First-principles data

1. Ti4Nb4Mo7Pb (Cmmm), middle pair: r2SCAN+SOC (remark: doubtful: it includes the strain energy of another functional's geometry) interaction energy of the pair (negative for attraction) 0.064 eV